DFT results

Formula	Space group	Method	Volume [Å³ per atom]
HgBeS₂	I4̄2d	TPSS	19.6
Zn₃MgSe₂Te₂	C2	r²SCAN	26.6
Mo₂NbTaP₄	Amm2	r²SCAN+SOC	15.1
InCl3	C2/m	SevenNet-l3i5+D3(BJ) (machine-learned potential)	26.9